First-principles data

| Crystal | Space group | Case | Method | Result |
|---|---|---|---|---|
| AsBiRh2 | P2_1/c, monoclinic | (100) surface, thickness t = 7.6 Å | HSE06 | density of states within about 0.2 eV of the Fermi level 0.413 states/eV per atom |
| GaMnRh2 | Fm-3m, cubic | (110) surface, thickness t = 6.3 Å | r²SCAN | density of states within about 0.2 eV of the Fermi level 0.601 states/eV per atom; largest spin moment on one atom 4.220 μB |